Calculated properties

r2SCAN run on Ba2CaAlSi2 in Ibam finished: 5p orbital population per Ba atom (occupied states) = 6.0, mean energy of the filled barium 5p states measured from the Fermi level = -14.45 eV, 3p orbital population per Al atom (occupied states) = 2.2, mean energy of the filled aluminum 3p states measured from the Fermi level = -4.25 eV, 3p orbital population per Si atom (occupied states) = 3.9, mean energy of the filled silicon 3p states measured from the Fermi level = -2.16 eV
r2SCAN run on cubic Laves phase CeAl₂ finished: μ0M = 0.20 T, degree of spin polarisation at the Fermi energy = 39 %
HSE06 run on Ge1 Te3 V1 in P1̄ finished: calculated band gap = 0.90 eV
r2SCAN run on Ge1 Li3 S8 Sc3 in R3̄m finished: hole eff. mass (ab plane) = 0.52 m₀, hole eff. mass (c direction) = 3.6 m₀